Q: What does r2SCAN meta-GGA give for a boron dopant on a carbon site (next to 2 Al) in Y5Al3C4 (P4/mbm) (x_B = 6.25%)?
A: The electronic density of states near the Fermi level (within about 0.4 eV) is 0.268 states/eV per atom.